{"formula": "isolated slab with 4 metal-atom layers built from bulk ferroelectric Pca21 Hf0.5Zr0.5O2 in the (110) orientation", "case": "polar axis along c, alternating Hf and Zr planes, clean surfaces", "xc": "PBEsol on r²SCAN+rVV10 geometries", "remark": "not checked against measurements; it may have no barrier to the lower form; only metastable", "surface energy (mean of both faces) [J/m^2]": 1.51, "E − E(bulk monoclinic P21/c) [meV per cation]": 925.2, "abs. face-to-face vacuum-level offset [eV]": 0.00}